Simulation summary

HSE06 run on hexagonal BaCu2Al3 [P6/mmm], Ni at the Cu position (Ni(Cu)), 1 in 12 finished: substitution energy E_sub = -0.2 eV